Simulation summary

Q: What does DFT (r2SCAN) give for Mn4 Sb1 V3 (Im-3m)?
A: The formation energy is -0.16 eV/atom.